{"formula": "SrRuFeO6", "sg": "P312", "xc": "PBEsol", "remark": "doubtful", "volume per atom [A^3/atom]": 12.8}